First-principles data

r2SCAN meta-GGA predicts that Zr at the Σ7 (321)[-111] symmetric tilt grain boundary in bcc Mo (substituting for Mo 0.8 Å from the boundary plane, one solute atom per 0.93 nm²) (remark: this method missed its lab check) has an impurity segregation energy with respect to the substitutional position in bulk Mo (negative = attractive) of -0.20 eV.